DFT results

[HISS] MgHg4Te5 [R3m]: calculated Eg (direct) = 0.621 eV, direction-averaged hole mass mh (harmonic mean) = 0.118 m0
[DFT (r2SCAN)] ScPt2Si2 [I4/mmm], on the lattice of ScNi2Si2: average nearest-neighbour interatomic distance = 2.334 Å, Pt-site bond length averaged over the 4 nearest neighbours = 2.325 Å